Simulation summary

compound & symmetry & case & functional & result \\
\hline
ScSbSe3 & Cm & - & rVV10 & calculated band gap 0.8 eV \\
Al2 Ga3 P1 Sb4(11$\bar{2}$0) surface & R3m & 8.5 Å thick film & DFT (PBEsol) & electron affinity 4.1 eV \\
O4 Si1 Ti1(100) surface & P$\bar{4}$2$_{1}$m & 10.9 Å thick film & r2SCAN meta-GGA & electron affinity 5.7 eV \\
Nb4GeC2Sb & P-6m2 & - & DFT (PBEsol) & density of states within about 0.4 eV of the Fermi level 0.472 states/eV per atom \\